Relaxed structures from a DFT study of S on P's site at the P core of the Lomer edge dislocation in GaP (F-43m)

They can include metastable forms and reference structures, such as a clean host or a free molecule. Learned potentials proposed many of the starting structures, and made any amorphous part.

The defect in the dipole's cell (Ga280P279S, charge -1), relaxed in r2SCAN:
560
Lattice="19.1433 -19.3605 -1.9294 19.1434 19.3605 1.9258 0 0 15.4207" pbc="T T T"
Ga 19.313 -17.143 -0.077
P 17.389 -15.877 0.011
P 21.292 -15.828 -0.034
Ga 19.664 -11.765 -0.005
Ga 23.511 -11.781 -0.007
Ga 15.911 -11.675 0.001
Ga 12.15 -11.517 0.002
P 21.599 -10.38 -0.003
P 25.506 -10.442 -0.004
P 10.21 -10.259 0.001
P 14.078 -10.265 0
P 17.822 -10.336 -0.001
Ga 8.285 -6.412 0.001
Ga 12.114 -6.414 0
Ga 15.868 -6.311 -0.001
Ga 19.591 -6.219 -0.002
Ga 23.452 -6.203 -0.002
Ga 31.301 -6.171 -0.026
Ga 27.383 -6.122 -0.003
P 10.2 -5.16 0
P 6.449 -5.019 0.002
P 13.951 -5.025 -0.001
P 17.654 -4.84 -0.001
P 21.466 -4.825 -0.001
P 25.355 -4.768 -0.001
P 33.301 -4.84 -0.038
P 29.351 -4.665 0
Ga 8.991 -1.189 0
Ga 11.413 -1.19 0
Ga 5.318 -0.785 0.004
Ga 15.087 -0.791 -0.001
Ga 1.46 -0.703 0.008
Ga 18.945 -0.714 -0.001
Ga 22.832 -0.668 0
Ga 35.836 -0.71 0.033
Ga 26.785 -0.576 0.002
Ga 31.919 -0.593 0.008
S 19.121 -18.312 1.928
Ga 17.602 -14.504 1.927
Ga 21.439 -14.5 1.926
P 23.441 -13.168 1.926
P 19.557 -13.127 1.926
P 15.843 -13.001 1.927
Ga 10.205 -8.967 1.927
Ga 14.066 -8.97 1.927
Ga 17.824 -8.997 1.927
Ga 21.602 -8.991 1.926
Ga 25.493 -9.013 1.925
P 8.269 -7.704 1.928
P 12.139 -7.705 1.927
P 15.945 -7.626 1.927
P 19.689 -7.588 1.926
P 23.533 -7.607 1.926
P 27.422 -7.56 1.925
Ga 10.196 -3.88 1.927
Ga 6.558 -3.707 1.928
Ga 13.832 -3.717 1.926
Ga 17.461 -3.482 1.926
Ga 21.283 -3.45 1.926
Ga 25.224 -3.367 1.927
Ga 33.435 -3.436 1.871
Ga 29.36 -3.219 1.929
P 8.44 -2.425 1.928
P 11.957 -2.431 1.926
P 4.9 -2.116 1.935
P 15.491 -2.129 1.927
P 19.28 -2.064 1.927
P 35.438 -2.112 1.904
P 23.139 -2.032 1.927
P 27.144 -1.924 1.931
P 31.549 -1.945 1.929
Ga 7.881 1.838 1.925
Ga 12.558 1.83 1.927
Ga 3.935 2.035 1.918
Ga 16.53 2.012 1.927
Ga 20.39 2.06 1.926
Ga 24.177 2.123 1.926
Ga 27.698 2.575 1.93
P 10.218 2.986 1.926
P 6.023 3.347 1.923
P 14.427 3.326 1.927
P 18.375 3.439 1.927
P 22.193 3.494 1.926
P 32.973 3.733 1.935
P 25.758 3.778 1.922
P 29.368 4.105 1.929
Ga 8.276 7.418 1.925
Ga 12.148 7.411 1.926
Ga 16.066 7.551 1.926
Ga 19.902 7.589 1.927
Ga 23.648 7.693 1.926
Ga 27.412 7.853 1.927
P 10.209 8.876 1.926
P 14.066 8.894 1.926
P 17.964 8.969 1.927
P 21.736 9.027 1.927
P 25.48 9.102 1.927
Ga 16.091 13.132 1.917
Ga 19.949 13.141 1.926
Ga 23.665 13.07 1.933
P 18.069 14.52 1.924
P 21.875 14.542 1.94
Ga 34.555 2.062 1.963
Ga 31.016 2.546 1.954
P 17.39 -15.876 3.842
Ga 35.988 -0.849 3.849
Ga 18.204 15.916 3.847
Ga 19.314 -17.142 3.931
P 21.293 -15.827 3.887
Ga 19.665 -11.764 3.858
Ga 23.512 -11.78 3.858
Ga 15.911 -11.675 3.853
Ga 12.15 -11.517 3.852
P 21.6 -10.379 3.855
P 25.506 -10.442 3.855
P 10.21 -10.26 3.854
P 14.078 -10.265 3.854
P 17.822 -10.336 3.855
Ga 8.285 -6.412 3.855
Ga 12.113 -6.414 3.854
Ga 15.868 -6.31 3.854
Ga 19.591 -6.219 3.854
Ga 23.453 -6.203 3.854
Ga 27.386 -6.121 3.853
Ga 31.32 -6.141 3.853
P 10.2 -5.16 3.855
P 6.449 -5.019 3.855
P 13.951 -5.025 3.854
P 17.653 -4.84 3.854
P 21.466 -4.826 3.854
P 25.355 -4.768 3.853
P 33.319 -4.784 3.853
P 29.351 -4.663 3.853
Ga 8.999 -1.189 3.855
Ga 11.418 -1.194 3.855
Ga 5.346 -0.774 3.856
Ga 15.086 -0.791 3.854
Ga 1.531 -0.659 3.856
Ga 18.941 -0.713 3.854
Ga 22.823 -0.667 3.854
Ga 26.763 -0.563 3.853
Ga 31.997 -0.582 3.853
P 7.446 0.528 3.856
P 12.986 0.513 3.855
P 3.572 0.709 3.856
P 16.891 0.665 3.854
P 20.764 0.714 3.854
P 34.151 0.669 3.852
P 24.643 0.788 3.854
P 30.478 1.242 3.853
P 28.201 1.302 3.853
Ga 10.217 4.452 3.855
Ga 6.172 4.727 3.855
Ga 14.267 4.711 3.854
Ga 18.164 4.807 3.854
Ga 21.976 4.854 3.854
Ga 25.661 5.093 3.853
Ga 33.054 5.07 3.853
Ga 29.356 5.356 3.853
P 8.261 5.976 3.855
P 12.172 5.966 3.855
P 16.154 6.155 3.855
P 20.016 6.221 3.854
P 23.723 6.368 3.854
P 27.424 6.568 3.853
P 31.294 6.557 3.853
Ga 10.207 10.321 3.854
Ga 14.069 10.329 3.853
Ga 17.953 10.362 3.855
Ga 21.726 10.369 3.855
Ga 25.482 10.398 3.854
P 16.019 11.74 3.855
P 23.602 11.744 3.856
P 12.133 11.78 3.852
P 19.859 11.773 3.856
Ga 22.043 15.92 3.867
P 20.209 17.344 3.877
P 18.793 -18.626 5.741
Ga 34.557 2.062 5.741
Ga 17.594 -14.513 5.776
Ga 21.446 -14.495 5.818
P 23.444 -13.162 5.796
P 19.554 -13.132 5.785
P 15.843 -13.002 5.778
Ga 10.204 -8.966 5.781
Ga 14.066 -8.971 5.781
Ga 17.822 -8.996 5.782
Ga 21.601 -8.991 5.783
Ga 25.492 -9.013 5.784
P 8.269 -7.704 5.782
P 12.139 -7.706 5.782
P 15.944 -7.626 5.782
P 19.688 -7.588 5.782
P 23.532 -7.607 5.782
P 27.421 -7.56 5.782
Ga 10.197 -3.88 5.783
Ga 6.559 -3.707 5.782
Ga 13.832 -3.717 5.783
Ga 17.46 -3.482 5.781
Ga 21.282 -3.45 5.781
Ga 25.224 -3.366 5.779
Ga 33.435 -3.434 5.834
Ga 29.36 -3.217 5.776
P 8.441 -2.425 5.782
P 11.957 -2.432 5.784
P 4.901 -2.117 5.776
P 15.491 -2.129 5.782
P 19.279 -2.064 5.781
P 35.44 -2.11 5.797
P 23.139 -2.032 5.78
P 27.144 -1.923 5.775
P 31.548 -1.944 5.777
Ga 7.881 1.839 5.785
Ga 12.558 1.831 5.782
Ga 3.936 2.036 5.794
Ga 16.53 2.012 5.782
Ga 20.39 2.06 5.782
Ga 24.177 2.123 5.781
Ga 31.017 2.545 5.752
Ga 27.699 2.575 5.776
P 10.218 2.987 5.784
P 6.023 3.348 5.788
P 14.427 3.327 5.782
P 18.375 3.439 5.782
P 22.193 3.494 5.782
P 32.974 3.733 5.77
P 25.758 3.778 5.785
P 29.369 4.104 5.776
Ga 8.277 7.419 5.784
Ga 12.149 7.413 5.783
Ga 16.065 7.552 5.782
Ga 19.901 7.589 5.782
Ga 23.648 7.693 5.781
Ga 27.412 7.852 5.78
P 10.209 8.878 5.783
P 14.066 8.897 5.782
P 17.963 8.969 5.782
P 21.736 9.026 5.781
P 25.48 9.102 5.781
Ga 23.668 13.067 5.781
Ga 16.086 13.154 5.782
Ga 19.943 13.152 5.782
P 18.066 14.539 5.782
P 21.879 14.538 5.782
Ga 19.17 -17.301 7.696
P 17.367 -15.868 7.707
P 21.19 -15.907 7.707
Ga 19.658 -11.765 7.711
Ga 23.511 -11.779 7.721
Ga 15.91 -11.677 7.707
Ga 12.149 -11.518 7.704
P 21.596 -10.38 7.711
P 25.505 -10.44 7.715
P 10.211 -10.26 7.707
P 14.078 -10.266 7.708
P 17.818 -10.335 7.71
Ga 8.286 -6.413 7.71
Ga 12.114 -6.416 7.71
Ga 15.867 -6.311 7.71
Ga 19.59 -6.218 7.709
Ga 23.451 -6.202 7.709
Ga 31.302 -6.169 7.731
Ga 27.384 -6.119 7.709
P 10.201 -5.161 7.71
P 6.45 -5.019 7.709
P 13.95 -5.025 7.71
P 17.653 -4.84 7.709
P 21.466 -4.825 7.709
P 25.355 -4.767 7.707
P 33.301 -4.838 7.741
P 29.351 -4.663 7.706
Ga 8.992 -1.189 7.71
Ga 11.413 -1.19 7.71
Ga 5.319 -0.785 7.707
Ga 15.087 -0.791 7.709
Ga 1.46 -0.702 7.703
Ga 18.945 -0.714 7.709
Ga 22.832 -0.668 7.707
Ga 35.836 -0.71 7.67
Ga 26.785 -0.576 7.704
Ga 31.92 -0.593 7.698
P 7.426 0.519 7.708
P 12.986 0.513 7.71
P 3.522 0.68 7.707
P 16.893 0.665 7.709
P 20.77 0.713 7.709
P 24.657 0.788 7.708
P 34.045 0.782 7.703
P 28.235 1.293 7.705
P 30.477 1.287 7.702
Ga 10.215 4.453 7.713
Ga 6.169 4.728 7.718
Ga 14.266 4.711 7.71
Ga 18.163 4.807 7.709
Ga 21.976 4.854 7.709
Ga 25.659 5.096 7.71
Ga 33.055 5.067 7.693
Ga 29.358 5.356 7.7
P 8.259 5.976 7.713
P 12.171 5.966 7.711
P 16.154 6.155 7.71
P 20.016 6.221 7.709
P 23.721 6.369 7.71
P 27.425 6.568 7.707
P 31.296 6.556 7.703
Ga 10.207 10.321 7.711
Ga 14.069 10.329 7.711
Ga 17.953 10.362 7.709
Ga 21.726 10.37 7.707
Ga 25.482 10.398 7.708
P 16.019 11.74 7.709
P 23.602 11.744 7.706
P 12.132 11.781 7.712
P 19.859 11.773 7.707
Ga 18.204 15.916 7.715
Ga 22.044 15.92 7.696
P 20.21 17.343 7.687
P 18.782 -18.64 9.637
Ga 17.586 -14.511 9.637
Ga 21.4 -14.546 9.636
P 23.411 -13.191 9.636
P 19.544 -13.135 9.637
P 15.837 -12.998 9.637
Ga 10.206 -8.97 9.637
Ga 14.066 -8.974 9.637
Ga 17.821 -8.995 9.637
Ga 21.599 -8.989 9.636
Ga 25.494 -9.008 9.637
P 8.271 -7.706 9.637
P 12.139 -7.707 9.637
P 15.942 -7.626 9.637
P 19.686 -7.587 9.637
P 23.531 -7.606 9.636
P 27.423 -7.559 9.636
Ga 10.201 -3.881 9.638
Ga 6.568 -3.711 9.637
Ga 13.833 -3.716 9.637
Ga 17.462 -3.482 9.637
Ga 21.286 -3.449 9.636
Ga 25.228 -3.37 9.635
Ga 33.47 -3.396 9.631
Ga 29.358 -3.232 9.632
P 8.446 -2.427 9.637
P 11.958 -2.429 9.638
P 4.909 -2.123 9.636
P 15.492 -2.129 9.637
P 19.282 -2.064 9.637
P 23.145 -2.031 9.636
P 35.547 -2.04 9.628
P 27.156 -1.928 9.635
P 31.55 -1.937 9.634
Ga 7.857 1.833 9.638
Ga 12.555 1.83 9.637
Ga 3.885 2.02 9.639
Ga 16.53 2.011 9.636
Ga 20.391 2.059 9.636
Ga 24.177 2.119 9.636
Ga 34.53 2.108 9.63
Ga 27.706 2.571 9.632
Ga 31.004 2.566 9.631
P 10.208 2.982 9.637
P 5.992 3.335 9.638
P 14.426 3.326 9.637
P 18.375 3.438 9.636
P 22.195 3.493 9.637
P 25.762 3.77 9.636
P 32.948 3.763 9.634
P 29.356 4.117 9.635
Ga 8.274 7.419 9.641
Ga 12.148 7.411 9.639
Ga 16.066 7.551 9.638
Ga 19.902 7.589 9.636
Ga 23.647 7.694 9.637
Ga 27.412 7.852 9.633
P 10.208 8.877 9.639
P 14.066 8.894 9.638
P 17.964 8.969 9.636
P 21.736 9.028 9.636
P 25.48 9.102 9.635
Ga 16.091 13.133 9.646
Ga 19.949 13.141 9.637
Ga 23.666 13.069 9.629
P 18.069 14.52 9.639
P 21.876 14.542 9.624
Ga 19.17 -17.302 11.578
P 17.367 -15.868 11.567
P 21.19 -15.907 11.565
Ga 19.657 -11.765 11.562
Ga 23.509 -11.781 11.552
Ga 15.909 -11.677 11.568
Ga 12.149 -11.518 11.57
P 21.595 -10.381 11.561
P 25.503 -10.443 11.558
P 10.21 -10.259 11.567
P 14.078 -10.266 11.566
P 17.818 -10.335 11.564
Ga 8.289 -6.414 11.565
Ga 12.116 -6.416 11.565
Ga 15.868 -6.31 11.565
Ga 19.591 -6.218 11.564
Ga 23.452 -6.202 11.563
Ga 27.384 -6.124 11.564
Ga 31.318 -6.144 11.563
P 10.203 -5.161 11.565
P 6.454 -5.022 11.565
P 13.951 -5.024 11.565
P 17.654 -4.84 11.564
P 21.467 -4.824 11.564
P 25.358 -4.768 11.564
P 33.34 -4.786 11.563
P 29.353 -4.661 11.563
Ga 8.991 -1.188 11.565
Ga 11.413 -1.189 11.565
Ga 5.314 -0.786 11.566
Ga 15.087 -0.791 11.565
Ga 1.456 -0.712 11.566
Ga 18.946 -0.714 11.564
Ga 22.834 -0.669 11.564
Ga 35.866 -0.688 11.562
Ga 26.788 -0.578 11.564
Ga 31.924 -0.587 11.563
P 7.421 0.517 11.565
P 12.986 0.513 11.565
P 3.512 0.673 11.566
P 16.894 0.665 11.564
P 20.771 0.713 11.564
P 24.659 0.786 11.564
P 34.047 0.779 11.563
P 28.234 1.294 11.563
P 30.476 1.288 11.563
Ga 10.208 4.448 11.564
Ga 6.152 4.718 11.565
Ga 14.265 4.709 11.564
Ga 18.164 4.805 11.564
Ga 21.977 4.853 11.564
Ga 25.662 5.091 11.563
Ga 33.044 5.084 11.563
Ga 29.352 5.363 11.564
P 8.247 5.966 11.563
P 12.167 5.962 11.564
P 16.154 6.152 11.564
P 20.017 6.219 11.563
P 23.724 6.367 11.563
P 27.42 6.572 11.564
P 31.286 6.567 11.563
Ga 10.2 10.31 11.574
Ga 14.069 10.32 11.57
Ga 17.958 10.355 11.567
Ga 21.73 10.368 11.564
Ga 25.482 10.399 11.561
P 16.022 11.729 11.571
P 23.603 11.746 11.558
P 12.125 11.761 11.581
P 19.863 11.769 11.565
Ga 18.258 15.902 11.559
Ga 22.077 15.886 11.56
P 20.258 17.304 11.558
P 18.793 -18.626 13.533
Ga 17.593 -14.513 13.498
Ga 21.445 -14.497 13.456
P 23.442 -13.163 13.477
P 19.553 -13.132 13.488
P 15.843 -13.002 13.497
Ga 10.205 -8.966 13.495
Ga 14.066 -8.971 13.493
Ga 17.822 -8.996 13.492
Ga 21.6 -8.991 13.489
Ga 25.49 -9.015 13.488
P 8.269 -7.704 13.494
P 12.139 -7.706 13.493
P 15.944 -7.626 13.492
P 19.688 -7.588 13.491
P 23.532 -7.607 13.49
P 27.42 -7.563 13.49
Ga 10.201 -3.881 13.493
Ga 6.568 -3.711 13.493
Ga 13.833 -3.716 13.493
Ga 17.462 -3.482 13.492
Ga 21.286 -3.449 13.492
Ga 25.228 -3.37 13.492
Ga 33.469 -3.396 13.495
Ga 29.358 -3.233 13.494
P 8.446 -2.427 13.492
P 11.958 -2.429 13.493
P 4.909 -2.123 13.496
P 15.492 -2.129 13.492
P 19.282 -2.064 13.492
P 23.145 -2.031 13.492
P 35.547 -2.041 13.497
P 27.156 -1.928 13.492
P 31.55 -1.937 13.492
Ga 7.857 1.833 13.493
Ga 12.555 1.83 13.492
Ga 3.885 2.02 13.493
Ga 16.53 2.011 13.492
Ga 20.391 2.059 13.492
Ga 24.177 2.119 13.492
Ga 34.53 2.107 13.496
Ga 27.706 2.571 13.494
Ga 31.004 2.566 13.496
P 10.208 2.982 13.492
P 5.991 3.336 13.492
P 14.426 3.326 13.492
P 18.376 3.438 13.492
P 22.195 3.493 13.492
P 25.762 3.771 13.491
P 32.948 3.763 13.492
P 29.356 4.117 13.492
Ga 8.268 7.41 13.489
Ga 12.145 7.405 13.492
Ga 16.067 7.546 13.492
Ga 19.904 7.586 13.492
Ga 23.649 7.693 13.49
Ga 27.411 7.855 13.493
P 10.199 8.86 13.491
P 14.065 8.885 13.492
P 17.966 8.962 13.492
P 21.738 9.026 13.491
P 25.478 9.106 13.492
Ga 16.102 13.142 13.492
Ga 19.957 13.14 13.492
Ga 23.676 13.058 13.491
P 18.081 14.531 13.492
P 21.89 14.528 13.492
P 7.426 0.519 15.423
P 12.986 0.513 15.42
P 3.522 0.68 15.425
P 16.893 0.665 15.42
P 20.77 0.713 15.42
P 24.657 0.787 15.42
P 34.044 0.781 15.423
P 28.235 1.293 15.422
P 30.477 1.287 15.424
Ga 10.214 4.45 15.418
Ga 6.167 4.726 15.414
Ga 14.266 4.709 15.42
Ga 18.165 4.805 15.42
Ga 21.977 4.854 15.419
Ga 25.659 5.096 15.417
Ga 33.055 5.068 15.433
Ga 29.357 5.357 15.426
P 8.257 5.972 15.419
P 12.171 5.963 15.421
P 16.155 6.152 15.421
P 20.017 6.22 15.42
P 23.722 6.37 15.417
P 27.424 6.569 15.42
P 31.296 6.557 15.423
Ga 10.199 10.308 15.41
Ga 14.068 10.32 15.415
Ga 17.957 10.355 15.417
Ga 21.73 10.367 15.419
Ga 25.481 10.4 15.422
P 16.022 11.729 15.413
P 23.602 11.747 15.424
P 12.123 11.76 15.403
P 19.863 11.768 15.419
Ga 18.258 15.901 15.425
Ga 22.077 15.886 15.424
P 20.258 17.304 15.425
